Calculated properties

crystal	case	theory	remark	result
a-Zr2Al2O7	reaction Zr-O + H2 → Zr-H + H-O of one molecule with one Zr-O bond, single representative site, r(Zr–O) = 2.16 Å, 6 O on the attacked Zr, 1 Al + 2 Zr on the leaving O, angles to the bond 117°/125°	PBE0-D3(BJ) on r2SCAN+rVV10 geometries	the same calculation in r2SCAN+rVV10 missed its lab check on reaction energies; a learned potential made the glass; other bonds change too; the search is unsure in glasses with a metal; the attacked bond doesn't fully break	reaction energy (from the free gas and the empty glass, negative if favourable) 1.33 eV
hydrogen-terminated 4H-SiC (000-1) with bilayer-height steps	reaction H(g) + H* → H2(g) (abstraction by a radical) at a surface Si atom at a step's edge, A = 2.62 nm² per surface cell	RPBE//r2SCAN+rVV10	not checked against measurements	reaction energy (from the separated reactants to the adsorbed products, before desorption) -0.88 eV; desorption energy of the gaseous product -0.01 eV
formation of SiH2I* and H* from adsorbed SiH3I on (010)-oriented ScSi with Sc/Si surface termination (Miller indices for c < a < b)	-	r2SCAN+rVV10//rev-vdW-DF2	not checked against measurements; a pose with a barely broken bond is lower; a bond is so stretched that an adsorbate may be little more than its pieces	reaction energy (each species adsorbed separately) -0.63 eV
the reaction AlH(CH3)2* → Al(CH3)2* + H* on Al/Ni-terminated NiAl(110) precovered with 1.2 iPr-amd per nm²	1.64 nm² cell, iPr-amd: N,N'-diisopropylacetamidinate	r2SCAN+rVV10//rev-vdW-DF2	this method puts whole depositions too far uphill	reaction energy (each species adsorbed separately) -0.23 eV
CHCNH* → CHCN* + H* on Al/Cu-terminated θ-CuAl2(101)	-	r2SCAN+rVV10//rev-vdW-DF2	not checked against measurements	reaction energy (each species adsorbed separately) -0.26 eV
splitting of chemisorbed SiFI3 into adsorbed SiFI2 and an iodine adatom on Si-terminated Mo5Si3(110)	-	rev-vdW-DF2	not checked against measurements	reaction energy (each species adsorbed separately) -2.09 eV
the reaction SiHCl3* → SiHCl2* + Cl* on Co/Si-terminated CoSi(100) precovered with 8.5 Cl per nm²	1.17 nm² cell	RPBE//rev-vdW-DF2	not checked against measurements; the surface itself rearranges; the layer rearranges into a higher form than its reference, and a lower one may exist	reaction energy (each species adsorbed separately) 3.57 eV
α-cristobalite SiO2(101) with 4.9 single silanols per nm²	reaction In-O-H* + SiH3(NiPr2) → In-O-SiH3* + HNiPr2 (next cycle's ligand exchange; following O-H* + InMe3 → O-InMe2* + CH4 and then O-InMe2* + H2O → O-InMe(OH)* + CH4 and then O-InMe(OH)* + H2O → O-In(OH)2* + CH4; the grafted In is bonded to one O and one OH of the surface), 1.63 nm² cell	RPBE//r2SCAN+rVV10	not checked against measurements; other bonds change too; the starting surface has a lower form	reaction energy (from the separated reactants to the separated products) -0.69 eV; reaction energy (from the separated reactants to the adsorbed products, before desorption) -0.64 eV; desorption energy of the gaseous product -0.05 eV
Ge-terminated Si(001)-(2×1), clean apart from the reaction site, with Ge as the top atomic layer	reaction AsH2* → AsH* + H* (decomposition of an adsorbed fragment; the group's H moves to a surface Ge atom that is two bonds from its site, and its As atom bonds to a surface Ge atom that is two bonds from its site) at the two atoms of one dimer (Ge-AsH2 and Ge-H), A = 2.36 nm² per surface cell	HSE06-D3(BJ)//r2SCAN+rVV10	not checked against measurements; a bare dimer is flat rather than buckled in some state	reaction energy (to the product, at the best site found) -0.31 eV
bare Co(0001)	reaction WF5* → WF4* + F* (further dissociation; following WF6 → WF5* + F*; the grafted W is bonded to five Co of the surface), 0.84 nm² cell	r2SCAN+rVV10	not checked against measurements	reaction energy -0.28 eV; reaction energy (to the product, at the best site found) -0.64 eV
dimer-reconstructed Si(100)-(2×1) surface with each dimer atom capped by one H	etch step F2(g) → F (on a further Si) + F (on its neighbour Si), with the surface's Si-Si and Si-Si parted, and Si-Si formed (the first reaction of F2 near the Si-Si back bond of (*Si)2(*SiH)SiH), surface area of 1.18 nm² per cell	ωB97M-V//r2SCAN+rVV10	not checked against measurements	reaction energy (from the separated reactants to the product) -6.11 eV
the reaction CH3CH2I* → CH2CH2I* + H* on Ru(0001) precovered with 2.5 acac per nm²	1.59 nm² cell, acac: acetylacetonate	RPBE//rev-vdW-DF2	not checked against measurements; an adsorbed state may be short-lived	reaction energy (each species adsorbed separately) -0.16 eV